Calculations on NiRhPdGa [F-43m] (+1% (001) biaxial strain) with PET-OMat-S (machine-learned potential) yield a strain energy Es of 0.543 meV atom⁻¹ and a mean biaxial stress (tension positive) of 0.715 GPa. With CHGNet 0.3.0 (machine-learned potential), we obtain for cubic perovskite SrVO3 (under uniaxial strain of +1.5% in the [110] direction, other dimensions fixed) a strain energy Es of 1.555 meV atom⁻¹ and a longitudinal stress in uniaxial tension (+) or compression (−) of 2.853 GPa. With PBEsol, we obtain for Au6InSb [Pmm2] (under uniaxial strain of +3% in the [100] direction, other dimensions fixed) a strain energy Es of 7.482 meV atom⁻¹ and a longitudinal stress in uniaxial tension (+) or compression (−) of 4.298 GPa. Calculations on TiPt3Al5 [Imm2] (uniaxial strain ε = +1% along [100]) with PET-OMAD-S (machine-learned potential) yield a strain energy Es of 0.563 meV atom⁻¹ and a longitudinal stress in uniaxial tension (+) or compression (−) of 1.083 GPa. Calculations on Ta2V3W [R-3m] (-1% (11-20) biaxial strain) with PET-OMAD-S (machine-learned potential) yield a strain energy Es of 2.400 meV atom⁻¹ and a mean biaxial stress (tension positive) of -2.607 GPa. Calculations on Na3GaI4 [I4/mmm] (+1.5% uniaxial strain along [110]) with r²SCAN yield a strain energy Es of 0.426 meV atom⁻¹ and a longitudinal stress in uniaxial tension (+) or compression (−) of 0.308 GPa. With PBEsol, we obtain for Mo3RuCN [Imm2] (uniaxial strain ε = +0.5% along [100]) a strain energy Es of 0.434 meV atom⁻¹ and a longitudinal stress in uniaxial tension (+) or compression (−) of 2.559 GPa. Calculations on SrCu3Ge4O12 [Im-3] ((001) plane strained biaxially by +2%, remaining dimensions unchanged) with PET-OMat-S (machine-learned potential) yield a strain energy Es of 10.74 meV atom⁻¹ and a mean biaxial stress (tension positive) of 8.137 GPa.